DFT results

amorphous Si51B34Y15 oxynitride with 51% N | r2SCAN meta-GGA (remark: a learned potential made the glass) | static dielectric constant 8.177
amorphous O-La (40 at.% La, balance O), substitutional iron on the lanthanum site, site average | HSE06 hybrid DFT (remark: this method failed its lab check; a learned potential made the glass) | U_eff (q = 0) 1.98 eV | U_eff (q = -1) 1.20 eV
amorphous Al3O3N, interstitial F | HSE06 hybrid DFT (remark: this method missed its lab check in oxides; a learned potential made the glass; only 3 of 6 sites gave a value) | σ of the vertical level E − EV over sites, q = 0 → -1 0.25 eV
amorphous O-Y (40 at.% Y, balance O), substitutional cobalt on the yttrium site, site average | HSE06 hybrid DFT (remark: this method missed its lab check; a learned potential made the glass) | vertical defect level above Ev, charge state -2 to -1 2.63 eV | vertical trap depth below the conduction band edge for q = -2 → -1 2.53 eV
amorphous Ge0.41Te0.39As0.2 | r2SCAN+rVV10 (remark: a learned potential made the glass) | average Born effective charge of As -0.38 e | average Born effective charge of Ge 1.77 e | average Born effective charge of Te -1.66 e
amorphous Te0.61Si0.39 | r2SCAN+rVV10 (remark: a learned potential made the glass; this method failed its lab check; its conductivities tend to be low) | AF thermal conductivity at 600 K 0.135 W/m·K
amorphous In16Te84 | r2SCAN+rVV10 (remark: a learned potential made the glass) | mass density 5.740 g/cc | Young's modulus 20.366 GPa | CN_avg 2.760 | mean bond length 2.866 angstrom | E_form -0.053 eV/atom
amorphous Sr0.37Al0.35Si0.28O1.45 | r2SCAN+rVV10 (remark: a learned potential made the glass) | mass density 3.425 g/cc | Young's modulus 69.690 GPa | mean cationic coordination number ⟨CN⟩ 5.038 | mean bond length 2.144 angstrom | E_form -3.230 eV/atom
amorphous O-In (40 at.% In, balance O), holes trapped by the film itself, site average | r2SCAN meta-GGA (remark: the same calculation in HSE06 failed its lab check; a learned potential made the glass) | (2+/1+) defect level above the top of the valence band 0.64 eV | (1+/0) defect level above the top of the valence band 0.04 eV | (2+/0) defect level above the top of the valence band 0.34 eV
amorphous S0.5Ge0.35Sb0.15 | r2SCAN+rVV10 (remark: a learned potential made the glass) | phonon heat capacity Cv(500 K) in the harmonic approximation 0.404 J/g·K | phonon heat capacity Cv(600 K) in the harmonic approximation 0.408 J/g·K
amorphous Fe64Si19Zr17 | r2SCAN meta-GGA (remark: a learned potential made the glass) | mass density 6.86 g/cc
amorphous Se0.63As0.37 | r2SCAN+rVV10 (remark: a learned potential made the glass; its conductivities tend to be high) | Cahill minimum lattice thermal conductivity at 300 K 0.25 W/m·K | κ_min (Cahill-Pohl, high-T limit) 0.25 W/m·K | longitudinal acoustic (LA) sound velocity vLA 2.13 km/s | transverse speed of sound 1.11 km/s